{"compound": "Ba2TiSnO6 (barium titanium tin oxide)", "space_group": "#123", "system": "uniaxially strained by -1.2% along [001]", "method": "DFT-r2SCAN", "total energy per atom referenced to zero strain [meV/atom]": 1.694, "uniaxial stress σ (positive in tension) [GPa]": -3.130}
{"compound": "Pb5Zr3Ti2O15", "space_group": "Cm", "system": "+2% uniaxial strain along [100]", "method": "DFT-PBEsol", "total energy per atom referenced to zero strain [meV/atom]": 1.192, "uniaxial stress σ (positive in tension) [GPa]": 1.233}